First-principles data

[r2SCAN+rVV10] Si(001)-(2×1):Cl, reaction H2(g) + Cl* → H* + HCl(g) (exchange with a surface group; the two bonds swap partners) at a surface Ge atom next to Ge, slab model with a 2.36 nm² lateral cell: zero-point energy correction to the activation energy from the adsorbed state = 0.05 eV, zero-point energy correction to the transition-state energy relative to the separated reactants = 0.08 eV, ΔZPE_ads before reaction = 0.03 eV, ΔE_ZPE of the overall reaction, from separated reactants to separated products = 0.08 eV
[ωB97M-V/C-PCM//B3LYP-D4] the aqueous oxidation of the Si-Si bond of SiH-Si across the dimer of a nine-atom cage cut from Si(100) and capped with H (a cluster model of silicon) by HO2⁻, 3 further explicit waters, etchant at 1 mol/L, multistep oxidation (remark: this method missed its lab check): complexation free energy at 25 °C (reactant complex minus separated reactants) = 29.6 kJ mol⁻¹, G_rel of the 1st TS (forming Si–O bond, 25 °C, zero at separated reactants) = 27.4 kJ mol⁻¹, Gibbs free energy of the intermediate (bond intact) relative to the separated reactants at 25 °C = 8.7 kJ mol⁻¹, relative free energy ΔG of transition state 2 (Si–O formation with rupture of Si–Si and O–O) at 25 °C with the separated reactants taken as zero = 39.8 kJ mol⁻¹, relative free energy of the product complex (PC) at 25 °C, with the sum of the isolated reactants set to zero = -485.1 kJ mol⁻¹
[DD-RSH-CAM] Si2ON2 (Cmc21), interstitial Mo (remark: a lower state may be missing; a further charge may be stable; this method missed its lab check): highest stable charge state = 3 e
[r2SCAN] elemental silicon (Fd-3m), ordered alloy with B substituting for 1 of 16 Si atoms, neutral Si₁₅B supercell, space group F-43m, (111)[11-2] shear, all other stress components relaxed: relative volume change at 42% shear strain = -4.4 %
[RPBE on r2SCAN geometries] zirconium(III) nitride (Fm-3m), vacancy-mediated copper diffusion, N sublattice, paired with V_N, rich limits at the elemental references or the onset of spontaneous vacancy formation, other compounds not considered (remark: the same calculation in r2SCAN missed its lab check; diffusion in real samples may be far faster): Ea for diffusion, equilibrium cv, Zr-rich = 2.73 eV, Ea for diffusion, equilibrium cv, N-rich = 4.70 eV
[r2SCAN+SOC + Boltzmann transport with a constant relaxation time] YPd (Cmcm), r2SCAN structure, axes a < c < b (remark: the same calculation in r2SCAN missed its lab check on Hall coefficients for a constant mean free path; the mean Hall coefficient's sign depends on the scattering that is assumed; so anisotropic that a polycrystal's value can lie far from the mean): ordinary Hall effect (OHE) coefficient in a weak a-axis magnetic field at 295 K (negative for electrons) = -0.581 ×10⁻¹⁰ m³/C, ordinary Hall coefficient for B ∥ b and ωcτ ≪ 1 at 295 K (RH < 0 for electrons) = 0.272 ×10⁻¹⁰ m³/C, low-field ordinary Hall coefficient RH at 295 K for B ∥ c = -0.599 ×10⁻¹⁰ m³/C, direction-averaged initial slope dρ_H/dB of the ordinary Hall resistivity at 295 K (negative if electron-like) = -0.303 ×10⁻¹⁰ m³/C
[r2SCAN] amorphous mixed oxide of indium, gallium and zinc in the atomic proportions 1:1:2, Ga atom (bonded to 4 O; 2.82 Å from the defect) at interstitial H (charge -1; as H on metal; nearest metals Zn at 1.6 Å, Zn at 1.9 Å, Zn at 2.6 Å, Ga at 2.8 Å and Zn at 3.2 Å) (remark: such values missed their lab check; a learned potential made the glass; usually not the lowest form at this charge): ⁷¹Ga quadrupole coupling constant (C_Q) = 16.9 MHz, EFG asymmetry parameter η = 0.75
[r2SCAN-D4//ωB97X-D3(BJ)] gaseous In(iPr)2, name: diisopropylindium (remark: not checked against measurements): ionization energy without geometry relaxation = 6.35 eV, adiabatic ionization potential = 5.61 eV, vertical electron affinity = 0.80 eV, adiabatic electron affinity = 1.29 eV, vertical photodetachment energy of the anion = 1.45 eV
[B2GP-PLYP-D3(BJ)//ωB97X-D3(BJ)] gaseous IrCl3⁻, doublet, anion of: iridium trichloride (remark: a ground state's spin is unsure): electronic energy of the quartet relative to the doublet = 0.18 eV
[transition-state theory on HSE06-D3(BJ)//r2SCAN+rVV10] amorphous Si₃N₄ surface with 4.3 NH₂ nm⁻² and 4.3 NH nm⁻², tetrakis(dimethylamido)hafnium adsorbed on a full inhibitor layer of butanal (bound by butanal → C4H8O*; 0.9 per nm²), in-plane cell area 1.16 nm², pressure of the gas 10 Pa (remark: not checked against measurements; one patch of a glass that a learned potential made; the slab has a lower form; with estimated vibrations): log10(θ) at adsorption-desorption equilibrium for the intact molecule, 250 °C, reactions ignored = -9.2
[r2SCAN] amorphous InGaZnO₄ quenched at 3 K/ps, O atom (bonded to 1 In, 1 Ga and 1 Zn; to 2 In and 1 Zn without the defect; 1.87 Å from the defect) at interstitial H (charge -1; as a hydroxyl; nearest metals Zn at 2.3 Å, Zn at 2.6 Å, Zn at 2.6 Å, In at 2.7 Å and Zn at 2.9 Å) (remark: such values missed their lab check; a learned potential made the glass; metals trap two of the electrons, and in HSE06 such forms are almost never as stable as charge +1; includes a lasting rearrangement of the glass): nuclear quadrupole coupling constant C_Q of ¹⁷O = 2.69 MHz, EFG asymmetry parameter η = 0.89
[binary-encounter-Bethe (BEB) theory on Hartree-Fock orbitals with an ωB97M-V threshold] gaseous TaMe3, name: trimethyltantalum (remark: not checked against measurements; Hartree-Fock's electronic state may differ from DFT's; a ground state's spin is unsure; spin-contaminated): maximum of the total ionization cross section σ_ion(E) for electron collisions = 15.4 Å², incident electron energy at maximum ionization cross section = 66 eV
[LAK on r2SCAN geometries] amorphous mixed oxide of indium, gallium and zinc in the atomic proportions 2:1:2, O atom (bonded to 2 In and 1 Zn; 2.39 Å from the defect) at interstitial H (charge -1; as H on metal; nearest metals Zn at 1.7 Å, In at 1.8 Å, In at 2.4 Å, In at 3.1 Å and Zn at 3.6 Å) (remark: such values missed their lab check; a learned potential made the glass; usually not the lowest form at this charge): nuclear quadrupole coupling constant C_Q of ¹⁷O = 3.54 MHz
[ωB97X-D3(BJ)] gaseous WClBr4⁻, triplet, anion of: tetrabromochlorotungsten: lowest Hirshfeld atomic spin density among the Br atoms = 0.05, max. Hirshfeld spin on any one Br atom = 0.12
[rev-vdW-DF2//r2SCAN+rVV10] bare TiN(100), bis(ethylcyclopentadienyl)ruthenium adsorbed on a full inhibitor layer of acetic acid (bound by AcOH → C2H3O2* + ½ H2; 5.6 per nm²), less one molecule per cell,, 1.78 nm² cell (remark: not checked against measurements; its electronic state is in doubt): E_ads of the molecule (negative = bound) = -1.05 eV
[rev-vdW-DF2] loss of one O atom from adsorbed MoO₂Cl to the Mo(321) surface, leaving MoOCl* and O* (remark: this method puts whole depositions too far uphill): reaction energy E_rxn, non-interacting separate adsorbates = -0.38 eV
[r2SCAN+rVV10] Ta(NMe2)5 adsorbed on bare NiAl(110), intact molecule, surface coverage 1.08 nm^-2: shortest nonbonded H···Ni distance between adsorbate H and surface Ni = 2.75 Å, maximum adsorption-induced Ta–N bond length change = 0.020 Å
[scalar-relativistic LDA] He + In system (two neutral atoms in free space), pair energy minus the sum of the isolated-atom energies, lowest state found (remark: not checked against measurements): potential energy of interaction with the atoms 2.2 Å apart = 0.158 eV, potential energy of interaction with the atoms 2.4 Å apart = 0.042 eV, potential energy of interaction with the atoms 2.6 Å apart = -0.009 eV, potential energy of interaction with the atoms 2.8 Å apart = -0.027 eV
[PBE0-D3(BJ)//ωB97X-D3(BJ)] gas-phase negative ion formation via e⁻ + RhF₂Cl → RhF₂ + Cl⁻ (remark: not checked against measurements): 0 K thermochemical limit for the reaction = -1.43 eV
[r2SCAN] V2Al5Ge5 (Cmcm), r2SCAN structure, axes a < c < b: ballistic-limit conductance per cross-sectional area, current crossing the (001) plane = 0.287 ×10¹⁵ S/m², ballistic-limit conductance per cross-sectional area, current crossing the (100) plane = 0.196 ×10¹⁵ S/m², ballistic-limit conductance per cross-sectional area, current crossing the (010) plane = 0.248 ×10¹⁵ S/m², ballistic-limit conductance per cross-sectional area, current crossing the (110) plane = 0.213 ×10¹⁵ S/m², ballistic-limit conductance per cross-sectional area, current crossing the (101) plane = 0.223 ×10¹⁵ S/m², ballistic-limit conductance per cross-sectional area, current crossing the (011) plane = 0.276 ×10¹⁵ S/m²
[HSEsol] zinc monoxide, V_Zn-Hᵢ complex, ground-state structure at each charge state q (remark: not checked against measurements): min eig(Pij), elastic dipole tensor, q = +1, EF − E_VBM = 0 (positive for expansion) = 1.9 eV, intermediate principal value of the elastic dipole tensor (positive = expansive) for charge state +1, Fermi level at the VBM = 5.1 eV, largest principal value of the elastic dipole tensor in charge state +1 with the Fermi level at the VBM (positive for lattice expansion) = 5.6 eV
[ωB97X-D3(BJ)] transition state of the gas-phase ligand exchange MoF6 + SiH3N(CH3)2 → Mo(N(CH3)2)F5 + SiH3F, reaction path with 2S+1 = 1: bond-forming Si···F distance = 1.77 Å, BO_Mayer(Si–F) of the forming bond = 0.64
[rev-vdW-DF2] acac adsorbed on Al/Ir-terminated IrAl(110), acac: acetylacetonate (remark: this method missed its lab check): ΔE_form with CH₄, H₂O and H₂ gases as the energy reference = 3.87 eV
[PBEsol] perovskite-phase SrTiO₃ with 1 titanium substituted for strontium and 1 strontium vacancy for every 4 formula units, lowest-energy config. found, stress = 0, SG P1, pseudocubic a ≤ b ≤ c (remark: the same calculation in r2SCAN+rVV10 missed its lab check; omits the quantum motion that keeps real SrTiO3 non-polar): wavenumber of the soft transverse optical phonon polarised along a = 309 cm-1, frequency of the b-polarised soft phonon = 292 cm-1, soft-mode frequency ωs in the c direction = 343 cm-1, proportion of the ionic dielectric response along a arising from the soft phonon = 0.16, ratio of the soft-mode dielectric strength to the ionic permittivity along b = 0.23, proportion of the ionic dielectric response along c arising from the soft phonon = 0.10